First-principles data

When C2SiW (P3m1) is calculated with PET-MAD-S 1.6 (machine-learned potential), the formation energy is 0.16 eV per atom.
When Al4Au4BaTi (P4mm) is calculated with PET-OMat-S (machine-learned potential), the formation energy is -0.42 eV per atom.
When Cu2ScAlO4 (P2/m) is calculated with SevenNet-l3i5+D3(BJ) (machine-learned potential), the formation energy is -2.19 eV per atom.
When Co3Mn2Ni3 (P4mm) is calculated with GGA-PBEsol (remark: doubtful: it includes the strain energy of another functional's geometry), the formation energy is 0.04 eV per atom.